First-principles data

Crystal & Symmetry & Case & Method & Remark & Density of states within about 0.4 eV of the Fermi level [states/eV per atom] \\
\hline
Ta3Nb3C2N4 & Pm, no. 6 & O atom occupying a N lattice site (site 4 of 4), 25% O substitution & PBE & - & 0.139 \\
MoSiO4 & Cmmm, no. 65 & - & rSCAN & doubtful: the cell's symmetry or starting geometry may have kept it from a lower structure & 0.301 \\
SrNbRu2Si2 & P4mm, no. 99 & W atom occupying a Nb lattice site, substituted fraction x = 1/4 & PBE & - & 0.728 \\
Ga2NP & R3m & neutral Li interstitial, 28-atom cell & PBEsol & - & 0.090 \\
Ti4Si3Ge & Cmmm, no. 65 & Sc atom occupying a Ti lattice site (site 1 of 2), 25% Sc substitution & PW91 & - & 0.660 \\
Ni2PdSb4 & C2/m, no. 12 & - & PBE & - & 0.515 \\
δ-titanium(III) nitride & - & Sn atom occupying a Ti lattice site, substituted fraction x = 1/16 & PBE & - & 0.366 \\
Nb3S4 & P63/m, no. 176 & - & revPBE & doubtful & 0.385 \\
HfNb3C4 & R-3m, no. 166 & neutral C interstitial, supercell of 32 atoms & r2SCAN & - & 0.292 \\
TaRu3 & Pm-3m, no. 221 & vanadium atom occupying a Ta lattice site, substituted fraction x = 1/8 & PBEsol & - & 1.077 \\
LuYIr6B2C2 & P-6m2, no. 187 & - & PBE & - & 0.380 \\
IrCu5Al6 & Pmmm, no. 47 & Au atom occupying a Cu lattice site (next to 8 Al, 5 Cu and 1 Ir), substituted fraction x = 1/10 & PBEsol & - & 0.238 \\